| Compound | Symmetry | Functional | Average distance from the Lu site to its 6 nearest neighbors [Å] |
|---|---|---|---|
| LuGa2AlO6 | Cm, monoclinic | DFT (PBEsol) | 2.166 |